[the RPA on two polymorphs] ZnO (zinc oxide) in F4̄3m, no. 216: RPA correction to the energy relative to the starting structure = 0.0 meV/atom, E_RPA − E_RPA(start) = 0.0 meV/atom
[the RPA on two polymorphs] B8 magnesium telluride: RPA correction to the energy relative to the starting structure = 0.0 meV/atom, E_RPA − E_RPA(start) = 0.0 meV/atom
[the RPA on two polymorphs] RbPbCl₃ (rubidium lead trichloride) in Cmcm, no. 63: RPA correction to the energy relative to the starting structure = 0.0 meV/atom, E_RPA − E_RPA(start) = 0.0 meV/atom
[the RPA on two polymorphs] ReO3-type aluminum fluoride: RPA correction to the energy relative to the starting structure = 0.0 meV/atom, E_RPA − E_RPA(start) = 0.0 meV/atom, lowering of the energy above the initial structure by the random-phase approximation (RPA) = 0.0 meV/atom
[the RPA on two polymorphs] NiAs-type barium oxide: RPA correction to the energy relative to the starting structure = 0.0 meV/atom, E_RPA − E_RPA(start) = 0.0 meV/atom
[the RPA on two polymorphs] pyroxene-type BiGaO₃: RPA correction to the energy relative to the starting structure = 0.0 meV/atom, E_RPA − E_RPA(start) = 0.0 meV/atom
[the RPA on two polymorphs] chalcopyrite AgGaS2 in I-42d: RPA correction to the energy relative to the starting structure = 0.0 meV/atom, E_RPA − E_RPA(start) = 0.0 meV/atom
[the RPA on two polymorphs] Mg3MoN4 in Pmn21: RPA correction to the energy relative to the starting structure = 0.0 meV/atom, E_RPA − E_RPA(start) = 0.0 meV/atom
[the RPA on two polymorphs] AlPO₄ (aluminum phosphate) in I4̄, no. 82: RPA correction to the energy relative to the starting structure = 0.0 meV/atom, E_RPA − E_RPA(start) = 0.0 meV/atom, lowering of the energy above the initial structure by the random-phase approximation (RPA) = 0.0 meV/atom
[the RPA on two polymorphs] defect chalcopyrite zinc aluminum selenide: RPA correction to the energy relative to the starting structure = 0.0 meV/atom, E_RPA − E_RPA(start) = 0.0 meV/atom, lowering of the energy above the initial structure by the random-phase approximation (RPA) = 0.0 meV/atom
[the RPA on two polymorphs] AgAlO2 in P63/mmc: RPA correction to the energy relative to the starting structure = 0.0 meV/atom, E_RPA − E_RPA(start) = 0.0 meV/atom